DFT results

r2SCAN molecular dynamics run on bare Cu(111) surface, one impact of a neutral 50 eV Ar atom, incident perpendicular to a 0 K slab, targeted 0.1 Å from the middle of the widest opening between the top atoms, undeflected path passing 1.36 Å from one top Cu atom and 1.47 Å from another, depths positive below and negative above the uppermost host atom (remark: one trajectory, not a mean) finished: projectile–nearest-atom separation at 0.8 fs = 3.96 angstrom, projectile–nearest-atom separation at 5 fs = 3.36 angstrom, projectile–nearest-atom separation at 9.2 fs = 2.78 angstrom, projectile–nearest-atom separation at 13.4 fs = 2.24 angstrom, projectile–nearest-atom separation at 17.8 fs = 1.78 angstrom, projectile–nearest-atom separation at 21.6 fs = 1.55 angstrom